First-principles data

Formula, System, Functional, Remark, "Segregation energy, E_seg, with the solute at an interstitial site in bulk CoSi₂ as reference (negative for attraction) [eV]"
interstitial F at the coincidence interface of Si-terminated CoSi2(111) with β-Si3N4(0001), "most stable interstitial site, one solute atom per 0.49 nm², matched at 4:1 surface cells, rotated by 0°, Si3N4 strained by -1.2% and -1.2%", r2SCAN meta-GGA, "not checked against measurements; an idealized interface, with no sites tried inside the Si3N4", -2.92